r2SCAN run on Ru2Al3 (I4/mmm), vacancy-assisted Y migration, Ru-site substitutional–vacancy pair, vacancy also on the Ru site finished: Y magnetic moment at the saddle point = 0 Bohr magnetons, saddle-point relaxation volume = 18.6 Å³, shortest Y-Ru interatomic distance at the saddle point = 2.68 Å, shortest Y-Al interatomic distance at the saddle point = 2.76 Å